According to DFT (r2SCAN), Si on Hf's site next to W on Hf's site in monoclinic HfO2 (P21/c) (charge +2, C1 symmetry, local vibrational mode: the 2nd highest of 2, mainly a stretch of O-Si) (remark: its lab check passed, but had no case like this) has a harmonic vibrational frequency shift on substituting ³⁰Si for the defect's ²⁸Si of -6.6 cm-1 and a ¹⁶O → ¹⁸O isotope shift of the harmonic frequency for an O atom 1.66 Å from the defect Si atom of -26.9 cm-1. According to DFT (r2SCAN), interstitial H next to interstitial H in 4H-SiC (P63mc) (4H polytype, charge 0, C3v symmetry, local vibrational mode: the highest of 3, mainly a stretch of H-H) has a deuterium isotope shift of the vibrational frequency in the harmonic approximation (both defect H atoms replaced by D) of -1193.4 cm-1 and a H/D wavenumber ratio in the harmonic approximation on deuteration of both of the defect's hydrogen atoms of 1.414. At the DFT (r2SCAN) level, N_i in GaN (charge 0, Cs symmetry, local vibrational mode: the 4th highest of 4, in a phonon gap) (remark: its lab check passed, but had no case like this) shows a harmonic ¹⁴N → ¹⁵N isotope shift for the defect N atom of -3.0 cm-1. At the DFT (r2SCAN) level, the (C_i–N_i) defect complex in Si (charge -1, Cs symmetry, local vibrational mode: the 3rd highest of 6) shows a harmonic isotope shift ν(¹³C) − ν(¹²C) for substitution of the defect C atom of -21.7 cm-1 and a harmonic frequency shift on substituting ³⁰Si for ²⁸Si at a neighboring site 1.77 Å from the defect N atom of -5.0 cm-1. According to DFT (r2SCAN), the (C_Si–Li_i) defect complex in α-quartz SiO2 (P3221) (charge +1, C2 symmetry, local vibrational mode: the 3rd highest of 3, in a phonon gap) (remark: its lab check passed, but had no case like this) has a harmonic isotope shift ν(¹³C) − ν(¹²C) for substitution of the defect C atom of -22.3 cm-1. At the DFT (r2SCAN) level, the (Al_Si–C_Si) defect complex in beta-Si3N4 (P63/m) (charge 0, C1 symmetry, local vibrational mode: the highest of 3) shows a harmonic isotope shift ν(¹³C) − ν(¹²C) for substitution of the defect C atom of -32.6 cm-1 and a harmonic ¹⁴N → ¹⁵N isotope shift for an N atom 1.36 Å from the defect C atom of -9.3 cm-1. At the DFT (r2SCAN) level, Mg on Zr's site next to interstitial H in monoclinic ZrO2 (P21/c) (charge -1, C1 symmetry, local vibrational mode: the 2nd highest of 2, a bend or wag of H across its bond to O) shows a Δω_harm (H→D at the defect) of -307.0 cm-1 and a harmonic isotopic frequency ratio ω_H/ω_D (D substituted for the H atom of the defect) of 1.377. At the DFT (r2SCAN) level, Si on Ga's site in β-Ga2O3 (C2/m) (charge +1, at a 4-fold site of Ga, Cs symmetry, local vibrational mode: the 4th highest of 4, mostly of atoms other than the defect's Si) (remark: its lab check passed, but had no case like this; may lie within the host's longitudinal optical band) shows a harmonic vibrational frequency shift on substituting ³⁰Si for the defect's ²⁸Si of -1.1 cm-1. According to DFT (r2SCAN), interstitial H next to interstitial O in α-Al2O3 (R-3c) (charge +1, C1 symmetry, local vibrational mode: the 3rd highest of 4, a bend or wag of H across its bond to O) has a Δω_harm (H→D at the defect) of -299.9 cm-1, a harmonic isotopic frequency ratio ω_H/ω_D (D substituted for the H atom of the defect) of 1.326 and a ¹⁶O → ¹⁸O isotope shift of the harmonic frequency for an O atom 1.05 Å from the defect H atom of -3.4 cm-1. According to DFT (r2SCAN), a vacancy of O next to interstitial H in HfZrO4 (Pc) (polar orthorhombic phase, Hf and Zr in alternate (001) planes, charge -3, at a 3-fold site of O, C1 symmetry, local vibrational mode: the highest of 3) has a Δω_harm (H→D at the defect) of -464.0 cm-1 and a harmonic isotopic frequency ratio ω_H/ω_D (D substituted for the H atom of the defect) of 1.408. According to DFT (r2SCAN), the (F_i–H_i) defect complex in InGaZnO4 (P2/m) (Ga and Zn ordered in rows, charge 0, C1 symmetry, local vibrational mode: the 3rd highest of 6, a bend or wag of H across its bond to O) has a ¹⁶O → ¹⁸O isotope shift of the harmonic frequency for an O atom 2.31 Å from the defect F atom of -0.8 cm-1.